Calculated properties

When a Zn atom (bonded to 4 O; 3.74 Å from the defect) at an O vacancy holding two H (charge +2; as one H on metal and a hydroxyl; the missing O was bonded to 2 Ga and 1 Zn; nearest metals Ga at 2.0 Å, Zn at 2.1 Å, Ga at 2.5 Å, Ga at 3.1 Å and In at 3.4 Å) in InGaZnO<sub>4</sub> in the amorphous state is calculated with r2SCAN meta-GGA (remark: not checked against measurements; a learned potential made the glass; without the cell's charged background, about 0.2 eV higher per unit of positive charge; with the core hole its sign may differ), the Zn 1s BE shift (initial state only) vs. mean Zn BE of the defect-free film is 0.28 eV and the initial-state ΔBE(Zn 1s) vs. the same atom without the defect is 0.10 eV.